Simulation summary

| Formula | Method | Remark | Result |
|---|---|---|---|
| Si/SiGe (34.375% Ge) heterostructure on a (110) Si0.65625Ge0.34375 substrate | HSE06+SOC | - | electron barrier from the first layer into the second 0.198 eV; hole barrier from the first layer into the second -0.201 eV; calculated first layer's gap 1.023 eV; calculated second layer's gap 1.020 eV |
| monolayer SnS on PtTe2 | r2SCAN+rVV10 | - | unrelaxed work of separation 0.356 J/m²; spacing 3.238 Å; work function of the contact 4.400 eV; change of vacuum level on adding the sheet -0.186 eV |
| LuSi on Si(110), with segregated Y | r2SCAN | - | interface energy 0.29 J/m² |
| C2/c Y2SiO5(20-1) with a Pm-3m HoTl(110) overlayer | r2SCAN+rVV10 with HSE06 band edges | this method failed a lab check: a barrier's change between two metals on one substrate; 4f levels left out | electron barrier 1.32 eV; hole barrier 5.24 eV |
| Na(110) deposited on TaN-ended tungsten carbide-type TaN(10−11) | r2SCAN+rVV10 | - | work of separation 1.12 J/m²; work of adhesion (at most twice the metal's surface energy) 0.53 J/m²; contact angle 0 degrees; spacing 2.20 Å |
| V on amorphous SiO2 | r2SCAN with HSE06 band edges | a learned potential made the glass; doubtful | hole barrier 5.305 eV |
| P4_2/mnm MgF2(100) with an I4_1/amd YSi2(103) overlayer | r2SCAN+rVV10 with HSE06 band edges | this method failed a lab check: a barrier's change between two metals on one substrate | electron barrier 2.58 eV; hole barrier 7.05 eV |
| P63mc CdS(11-20) on Pnma InSbS3(001) | r2SCAN+rVV10 | - | work of separation 0.20 J/m²; shortest distance across 2.84 Å; interface dipole 0.16 eV |
| P6_3/mmc BN(0001) on top of P6_3/mmc LiNbO2(0001) | r2SCAN+rVV10 with HSE06 band edges | - | valence offset (film less substrate) -5.08 eV; conduction offset (film less substrate) -1.92 eV |
| P6_3/m Si3N4(0001) on Fm-3m NiSi2(111) | r2SCAN+rVV10 | an idealized interface; this method failed its lab check | inverse interface capacitance with relaxed ions 1.0 m²/F; added equivalent oxide thickness with relaxed ions 0.3 Å |
| P6_3/mmc Zr(10-11) on Pmmn Ag3Sn(001) | r2SCAN+rVV10 | - | work of separation 2.90 J/m²; shortest distance across 2.94 Å; contact potential -0.47 eV |
| crystalline V on amorphous HfSiO4 with 7 O/nm² between them | r2SCAN with HSE06 band edges | a learned potential made the glass; doubtful | hole barrier 4.296 eV |
| I-42d CdSnAs2(100) on F-43m CdSe(100), fit 3 | r2SCAN+rVV10 | not checked against measurements | valence offset (film less substrate) 0.50 eV; conduction offset (film less substrate) -0.41 eV |
| F-43m BeTe(110) on top of F-43m ZnS(110) | r2SCAN+rVV10 with HSE06 band edges | - | valence offset (film less substrate) 1.72 eV |
| I4/mcm CuAl2(101) on Pnma SrTa2O6(101) | r2SCAN+rVV10 | - | shortest distance across 1.78 Å; interface dipole 2.53 eV |
| Pnma PtSi(100) on F-43m InAs(110) | r2SCAN+rVV10 | this method failed a lab check: work of separation | work of separation 1.70 J/m² |
| I-42d ZnSiAs2(100) on F-43m CuCl(100), fit 2 | HSE06 | this method missed its lab check | valence offset (film less substrate) 0.50 eV; conduction offset (film less substrate) -0.16 eV |
| Al0.9375Ga0.0625N/Al0.75Ga0.25N on GaN(0001) | HSE06+SOC | this method failed a lab check: barrier for holes | hole barrier from the first layer into the second -0.063 eV |
| YPt2 on GaP(110) | r2SCAN with HSE06 band edges | this method failed its lab check | electron barrier 1.22 eV; hole barrier 1.02 eV |
| Fm-3m Mg2Sn(110) with a P4_132 Mo3Al2C(110) overlayer | r2SCAN+rVV10 with HSE06 band edges | this method failed a lab check: a barrier's change between two metals on one substrate | electron barrier 0.19 eV; hole barrier -0.15 eV |
| Ni2Ge–3C-SiC(001) interface | r2SCAN with HSE06 band edges | this method failed its lab check | electron barrier 0.70 eV; hole barrier 1.53 eV |
| LaAl0.75Sc0.25O3/PbZr0.25Ge0.75O3 heterostructure on a (001) LaAl0.75Sc0.25O3 substrate | a dielectric-dependent hybrid+SOC | - | hole barrier from the first layer into the second -0.973 eV; calculated first layer's gap 5.934 eV; calculated second layer's gap 3.278 eV |
| I-42d ZnSnAs2(110) with a P6_3/mmc Ru(0001) overlayer | r2SCAN+rVV10 with HSE06 band edges | this method failed a lab check: a barrier's change between two metals on one substrate | electron barrier 0.02 eV; hole barrier 0.62 eV |
| crystalline HfSc/HfSiO4 gate stack, with 7 O/nm² at the interface | r2SCAN with HSE06 band edges | a learned potential made the glass; doubtful | hole barrier 5.039 eV |